DFT results

Compound & Symmetry & System & Functional & Remark & Result \\
\hline
CaFe$_2$PbO$_6$ & P4/mmm, no. 123 & - & PBE & - & average DOS within approximately ±0.2 eV of the Fermi level 0.213 states/eV per atom; electron spin polarization in an energy window around E$_F$ -23.35 %; largest local spin magnetic moment μ$_{spin}$ 2.783 Bohr magnetons \\
TiTe2 & - & sheet & PBEsol & doubtful & average DOS within approximately ±0.2 eV of the Fermi level 0.494 states/eV per atom \\
Ag5NiSn2 & Pmm2 & - & LAK & - & average DOS within approximately ±0.2 eV of the Fermi level 0.327 states/eV per atom \\
Si$_4$C$_3$Ge & Amm2, no. 38 & - & LDA & - & average DOS within approximately ±0.2 eV of the Fermi level 0.105 states/eV per atom \\
BaCaRu$_2$O$_6$ & I$\bar{4}$2m, no. 121 & constrained to the SrCaRu$_2$O$_6$ lattice & PBE & - & average DOS within approximately ±0.2 eV of the Fermi level 0.770 states/eV per atom \\
Sc$_2$AgAl & F$\bar{4}$3m, no. 216 & - & PBE & - & average DOS within approximately ±0.2 eV of the Fermi level 1.424 states/eV per atom; average Fermi velocity 1.515 10⁵ m/s; elastic stiffness constant C$_{11}$ 61.36 GPa; elastic stiffness constant C$_{12}$ 74.31 GPa; elastic stiffness constant C$_{44}$ 11.10 GPa; intraband plasma frequency ω$_p$ (isotropic average) 2.445 eV \\
ZrMoPI & Pmm2, no. 25 & - & LDA & - & average DOS within approximately ±0.2 eV of the Fermi level 0.547 states/eV per atom; average Fermi velocity 2.994 10⁵ m/s \\
AuAg3In3Ga & Amm2 & -3% biaxial strain in the (010) plane, other dimensions held & PBEsol & - & average DOS within approximately ±0.2 eV of the Fermi level 0.318 states/eV per atom \\
LaRu$_2$Cd$_2$B & P4/mmm, no. 123 & biaxial ε$_∥$ = +3%, (001) plane & PBEsol & - & average DOS within approximately ±0.2 eV of the Fermi level 0.567 states/eV per atom; E$_{strained}$ − E$_{unstrained}$ 22.95 meV atom⁻¹; ⟨σ$_∥$⟩ (tension positive) 6.710 GPa \\
B1 gallium monoarsenide & - & - & PBE & - & average DOS within approximately ±0.2 eV of the Fermi level 0.577 states/eV per atom; average Fermi velocity 9.306 10⁵ m/s; energy relative to zinc blende 325.9 meV atom⁻¹ \\
Co$_4$HfZrSi$_4$ & Cmmm, no. 65 & +3% strain applied along the [010] axis & PBE & - & average DOS within approximately ±0.2 eV of the Fermi level 0.506 states/eV per atom; E$_{strained}$ − E$_{unstrained}$ 9.295 meV atom⁻¹; uniaxial stress (tension positive) 7.544 GPa \\
TiTaGe$_2$ & Pmm2, no. 25 & biaxial ε$_∥$ = +1%, (100) plane & PBEsol & - & average DOS within approximately ±0.2 eV of the Fermi level 0.445 states/eV per atom; average Fermi velocity 5.784 10⁵ m/s; ⟨σ$_∥$⟩ (tension positive) 2.285 GPa \\
ordered Zr$_{0.5}$Ti$_{0.5}$Si & P2/m, no. 10 & - & PBEsol & - & average DOS within approximately ±0.2 eV of the Fermi level 0.494 states/eV per atom; average Fermi velocity 4.115 10⁵ m/s; intraband plasma frequency ω$_p$ (isotropic average) 4.577 eV; ρ × λ (directional average) 13.06 10⁻¹⁶ Ω m² \\
Sr$_2$Ni$_2$O$_5$ & P4/mmm, no. 123 & - & LAK & - & average DOS within approximately ±0.2 eV of the Fermi level 0.608 states/eV per atom; electron spin polarization in an energy window around E$_F$ -86.58 %; largest local spin magnetic moment μ$_{spin}$ 1.520 Bohr magnetons \\
Zr$_4$AgCu & C2/m, no. 12 & +0.75% strain applied along the [010] axis & r2SCAN & - & average DOS within approximately ±0.2 eV of the Fermi level 0.607 states/eV per atom; E$_{strained}$ − E$_{unstrained}$ 0.372 meV atom⁻¹; uniaxial stress (tension positive) 0.808 GPa \\
SiHfSe$_4$ & Cmmm, no. 65 & - & PBE & - & average DOS within approximately ±0.2 eV of the Fermi level 0.176 states/eV per atom \\
NbWS$_3$Se & P3m1, no. 156 & - & optB88-vdW & - & average DOS within approximately ±0.2 eV of the Fermi level 0.458 states/eV per atom \\
Li$_2$In$_2$Sn$_2$Sb$_3$As & Fmm2, no. 42 & constrained to the Li$_2$Ag$_2$Sn$_2$Sb$_3$As lattice & r2SCAN & - & average DOS within approximately ±0.2 eV of the Fermi level 0.536 states/eV per atom \\
Fe$_2$Co$_5$Pd$_3$ & P3m1, no. 156 & - & WC & - & average DOS within approximately ±0.2 eV of the Fermi level 1.173 states/eV per atom; electron spin polarization in an energy window around E$_F$ -57.56 %; largest local spin magnetic moment μ$_{spin}$ 2.467 Bohr magnetons \\
PdFe & Pm$\bar{3}$m, no. 221 & - & PBEsol & not the ground state & average DOS within approximately ±0.2 eV of the Fermi level 1.473 states/eV per atom; average Fermi velocity 2.773 10⁵ m/s; electron spin polarization in an energy window around E$_F$ -84.28 %; elastic stiffness constant C$_{11}$ 127.0 GPa; elastic stiffness constant C$_{12}$ 209.6 GPa; elastic stiffness constant C$_{44}$ 82.58 GPa \\
CuBiF4 & Cmmm & - & PBE & doubtful & average DOS within approximately ±0.2 eV of the Fermi level 0.393 states/eV per atom \\
La$_2$GaAl$_2$As & Imm2, no. 44 & +2.4% biaxial strain parallel to (001), zero out-of-plane strain & PBEsol & - & average DOS within approximately ±0.2 eV of the Fermi level 0.264 states/eV per atom; E$_{strained}$ − E$_{unstrained}$ 11.81 meV atom⁻¹; ⟨σ$_∥$⟩ (tension positive) 3.292 GPa \\
V$_6$AlSb & Pm$\bar{3}$, no. 200 & - & PBEsol & - & average DOS within approximately ±0.2 eV of the Fermi level 1.517 states/eV per atom \\
cobalt monoselenide & P6$_3$/mmc, no. 194 & constrained to the TiSe lattice & r2SCAN & - & average DOS within approximately ±0.2 eV of the Fermi level 1.042 states/eV per atom; average Fermi velocity 2.200 10⁵ m/s; electron spin polarization in an energy window around E$_F$ -54.78 %; largest local spin magnetic moment μ$_{spin}$ 2.267 Bohr magnetons \\